{"formula": "surface reaction HI* + Br* → HBr* + I* on the Mo(110) surface", "xc": "rev-vdW-DF2", "remark": "not checked against measurements", "ΔE_rxn (species adsorbed separately) [eV]": 0.11}
{"formula": "bare ruthenium(10-10)", "case": "reaction SiMe3(NMe2) → SiMe3* + NMe2* (SiMe3(NMe2) = (dimethylamino)trimethylsilane), surface cell area 0.92 nm²", "xc": "optB88-vdW//r2SCAN+rVV10", "remark": "not checked against measurements; its electronic state is in doubt; r2SCAN+rVV10's magnetism here may be an artefact", "reaction energy before product desorption, relative to the separated reactants [eV]": -1.68}